DFT results

According to DFT (PBEsol), Si in the core of the Σ5 (001) CSL twist boundary in bcc Mo (1.01 solute atoms per nm²) (remark: the same calculation in r2SCAN missed its lab check) has a lowest segregation energy E_seg,min with respect to the most stable solute site in bulk Mo (negative if bound) of -0.80 eV.